DFT results

DFT (r2SCAN) gives tetragonal PtCoW2 (I4/mmm) an EFG tensor eigenvalue Vzz for W of 4.38 ×10²¹ V/m², an EFG tensor eigenvalue Vzz for Co of -0.03 ×10²¹ V/m², an EFG tensor eigenvalue Vzz for Pt of -14.4 ×10²¹ V/m² and an EFG asymmetry parameter η at the Pt site of 0.00.

DFT (r2SCAN) gives hexagonal Ir3RuNi3 (P63/m) an EFG tensor eigenvalue Vzz for Ni of 0.24 ×10²¹ V/m², an EFG asymmetry parameter η at the Ni site of 0.73, a magnitude of e²qQ/h at the Ni site of 0.936 MHz and a highest zero-field quadrupole resonance frequency of the Ni nuclei of 0.508 MHz.

DFT (r2SCAN) gives monoclinic Ir2La5O12 (C2/m) an EFG tensor eigenvalue Vzz for Ir of -13.2 ×10²¹ V/m², an EFG asymmetry parameter η at the Ir site of 0.24, a magnitude of e²qQ/h at the Ir site of 261 MHz and a highest zero-field quadrupole resonance frequency of the Ir nuclei of 132 MHz.

DFT (r2SCAN) gives tetragonal AuTi2HfC (P4/mmm) an EFG tensor eigenvalue Vzz for Hf of -44.6 ×10²¹ V/m², a magnitude of e²qQ/h at the Hf site of 3634 MHz and a highest zero-field quadrupole resonance frequency of the Hf nuclei of 779 MHz.

DFT (r2SCAN) gives rhombohedral Pt6Ba2SiB (R-3m) an EFG tensor eigenvalue Vzz for B of 0.37 ×10²¹ V/m² and a magnitude of e²qQ/h at the B site of 0.363 MHz.

DFT (r2SCAN) predicts that hexagonal IrRuB2 (P-6m2) has an EFG tensor eigenvalue Vzz for Ru of -1.12 ×10²¹ V/m², a magnitude of e²qQ/h at the Ru site of 12.5 MHz, a highest zero-field quadrupole resonance frequency of the Ru nuclei of 3.75 MHz, an EFG tensor eigenvalue Vzz for Ir of -16.1 ×10²¹ V/m² and an EFG asymmetry parameter η at the Ir site of 0.00.

DFT (r2SCAN) predicts that monoclinic Al4Au2Zr3 (C2/m) has an EFG tensor eigenvalue Vzz for Au of 12.6 ×10²¹ V/m², an EFG asymmetry parameter η at the Au site of 0.06, a magnitude of e²qQ/h at the Au site of 166 MHz and a highest zero-field quadrupole resonance frequency of the Au nuclei of 83.1 MHz.

r2SCAN+U predicts that monoclinic FeMn2O4 (C2/c) has an EFG tensor eigenvalue Vzz for Fe of -4.62 ×10²¹ V/m² and an EFG asymmetry parameter η at the Fe site of 0.35.